Compound & Space group & Case & Functional & Remark & Binding energy Eb (positive values indicate an attractive interaction) [eV] \\
\hline
Cu & Fm-3m & Ru-P pair (Ru on Cu's site and P on Cu's site), 108-site supercell, 4.43 Å apart, on lattice sites 4.37 Å apart, sharing 2 host neighbours & RPBE on rescaled r²SCAN geometries & the same calculation in r2SCAN missed its lab check on indium's pairs in Cu and Ag & 0.062 \\